DFT results

According to r2SCAN + Landauer transport, substitutional Cl on Al sites at the Σ3 (112)[1-10] STGB in CsCl-structured RuAl (2.29 solute atoms per nm²) (remark: this method missed its lab check on pure metals' clean boundaries; may not be converged) has a solute-induced increase in specific grain boundary resistance of 0.338 fΩ m², a RA product of 0.993 fΩ m², an average electron reflection coefficient of 57.6 % and an area-normalised Landauer conductance, G/A of 0.5799 ×10¹⁵ S/m².